Calculated properties

| compound | case | functional | TS distance between the two Si atoms that become bonded [angstrom] | d(H–Si) at the TS (bond formed) [angstrom] | R(Si-H) in the transition-state geometry, bond broken [angstrom] | lower bound on the TS imaginary frequency [cm-1] |
|---|---|---|---|---|---|---|
| otherwise H-covered Si(001)-2×1 | reaction SiHCl3(g) → SiCl3* + H* (dissociative adsorption) at neighbouring atoms of two dimers in one row (bare Si and bare Si), 2.36 nm² cell | r2SCAN+rVV10 | 3.05 | 2.17 | 1.52 | 314 |